Simulation summary

scandium(III) sulfide (space group Fddd), substitutional Co on the Sc site
functional: the study of a defect (r2SCAN, against HSE06's band edges, with one trapped carrier's self-interaction removed)
ΔEf of the defect at midgap under optimal growth conditions for its formation: 1.13 eV
formation energy of the defect on its preferred site (Fermi level at midgap, most favourable chemical potentials): 1.13 eV

TcAl2 (space group Fddd)
functional: r2SCAN
largest site-resolved magnetic moment: 0.68 μB
μ0M: 0.21 T
abs(P(EF)): 18 %
energy advantage of parallel spin alignment over the best alternative arrangement: 12.8 meV per magnetic atom

neodymium manganese oxide (NdMnO4) (space group I41/amd)
functional: HSE06
remark: 4f levels left out
theoretical smallest direct band-gap energy Eg,dir: 3.36 eV

lithium technetium fluoride (Li2TcF6) (space group P42/mnm), (001) face
functional: r2SCAN+rVV10
remark: edges about 1.5 eV deeper on a face of like energy
depth of the valence band maximum below the vacuum level in semilocal DFT: 6.52 eV
E_vac − E_CBM (semilocal DFT): 3.80 eV

copper zinc aluminum selenide (CuZn2AlSe4) (space group I-42m), Si interstitial
functional: r2SCAN, against HSE06's band edges
donor ionisation energy (EC − ED): 1.09 eV
acceptor level above the VBM: 2.03 eV
ionization energy of the deepest defect level, measured from the nearer band edge: 1.09 eV

intermetallic Y2IrGa3 (space group Pmc21)
functional: r2SCAN+rVV10
D_calc: 8.31 g/cm3
decomposition energy (negative if stable): 29 meV/atom
cohesive energy (E_coh): 5.07 eV atom⁻¹
N(EF): 0.45 per eV per atom

tungsten molybdenum silicide (W2Mo3Si3) (space group Ibam)
functional: RPBE
H adsorption energy (RPBE): -0.70 eV
N adsorption energy (RPBE): -1.34 eV
hydrogen adsorption energy minus nitrogen adsorption energy calculated with the RPBE functional: 0.635 eV

scandium nitride (Sc8N5) (space group R-3m), (0001) face
functional: r2SCAN+rVV10
E_surf: 1.63 J m⁻²